Simulation summary

BeTe(001) covered by HfC / r2SCAN with HSE06 band edges (remark: this method failed a lab check: a barrier's change between two contacts on one III–V crystal; this method failed a lab check: a barrier's change between two nitrides or other such compounds on Si or Ge) / electron barrier height: 0.822 eV / hole barrier height: 1.59 eV
P4/mmm FePt(101) on Fddd TiSi2(001) / r2SCAN+rVV10 / work of separation W_sep: 4.19 J m-2 / shortest interatomic distance across the interface: 2.44 angstrom / contact potential: 1.29 eV
interface of Al0.5625Ga0.4375As0.1875Sb0.8125 with In0.25Al0.75As0.5625Sb0.4375 on a (001) GaSb substrate / HSE06 + SOC / CBO (second layer − the first layer): -0.155 eV / VBO (first layer − the second layer): 0.256 eV / calculated bandgap of the first layer: 1.22 eV / calculated bandgap of the second layer: 1.32 eV
I-42m Zr3GeO8(001) on Pca21 HfO2(100) / r2SCAN+rVV10 with HSE06 band edges / VBO (film − the substrate): -0.215 eV / CBO (film − the substrate): -0.540 eV
a-Al0.5Si0.5O0.7N0.7/GaN gate stack / r2SCAN with hybrid band edges (remark: a learned potential made the glass; this method failed a lab check: barrier for electrons) / electron barrier height: 2.63 eV
Mg3Si on amorphous HfSiO4 / DFT (r2SCAN) (remark: a learned potential made the glass) / Φm,vac (separated metal slab): 3.46 eV
VRh3(100) (Pm-3m) contact to SrV2O6(001) (Pnma) / r2SCAN+rVV10 with HSE06 band edges (remark: this method failed a lab check: a barrier's change between two metals on one substrate) / electron barrier height: 0.580 eV / hole barrier height: 3.63 eV
Lu2Ti2O7(110) (Fd-3m) grown on Y2Ti2O7(110) (Fd-3m) / r2SCAN+rVV10 / work of separation W_sep: 2.70 J m-2 / shortest interatomic distance across the interface: 1.93 angstrom / interfacial dipole energy: 0.278 eV
Lu2O3(100) (Ia-3) grown on BP(100) (F-43m) / r2SCAN+rVV10 / shortest interatomic distance across the interface: 1.39 angstrom / interfacial dipole energy: -0.843 eV
interface of Al0.4375In0.5625As with Ga0.625Al0.375Sb on a (001) InP0.75Sb0.25 substrate / HSE06 + SOC / CBO (second layer − the first layer): 0.689 eV / VBO (first layer − the second layer): -0.660 eV / calculated bandgap of the first layer: 1.02 eV / calculated bandgap of the second layer: 1.05 eV
Si3Ge(110) (P-4m2) [diamond structure (100)]/TmOI(001) (P4/nmm) heterostructure / r2SCAN+rVV10 with HSE06 band edges (remark: 4f levels left out) / VBO (film − the substrate): 1.59 eV / CBO (film − the substrate): -1.60 eV
Pt(100) (Fm-3m) grown on BeO(10-10) (P63mc), coincidence cell 4 / r2SCAN+rVV10 / shortest interatomic distance across the interface: 2.14 angstrom / interfacial dipole energy: 1.18 eV